DFT results

K8Cr4UO24N2 [P-1, #2]; DFT-r2SCAN; elastic constant (C24) 2.5 GPa; elastic constant (C25) 1.2 GPa; elastic constant (C26) -3.3 GPa; elastic constant (C34) 0.3 GPa; elastic constant (C35) -7.0 GPa; elastic constant (C36) -3.4 GPa
GdI3O9 [P21/c, #14]; DFT-r2SCAN; elastic constant (C11) 71.3 GPa; elastic constant (C12) 28.3 GPa; elastic constant (C13) 17.5 GPa; elastic constant (C22) 53.9 GPa; elastic constant (C23) 10.9 GPa; elastic constant (C33) 82.5 GPa
Ca2ZrVO6 [P21/c]; r²SCAN+U; elastic constant (C46) 6.4 GPa
La2In5Ga [Amm2]; DFT-r2SCAN; elastic constant (C11) 108 GPa; elastic constant (C12) 41.1 GPa; elastic constant (C13) 43.9 GPa; elastic constant (C22) 76.1 GPa; elastic constant (C23) 43.8 GPa; elastic constant (C33) 79.1 GPa